Simulation summary

## BiSbSSe2 (space group Cm)
rev-vdW-DF2 results
formation enthalpy: -0.3 eV/atom

## Li₂IrI₆ (space group P-31m, #162)
rVV10 results
calculated energy gap: 0.0 eV

## Ag5InSn (space group C2/c), Al substituting for In, 1 in 4
DFT (LDA) results
remark: doubtful: it includes the strain energy of another functional's geometry
substitution energy E_sub: -0.2 eV

## Ta₃Sn (space group Pm-3n, #223), Ag_Ta, sublattice concentration 1/24
DFT-HSE06 results
near-Fermi-level density of states (DOS, window half-width ≈ 0.4 eV): 0.604 states/eV per atom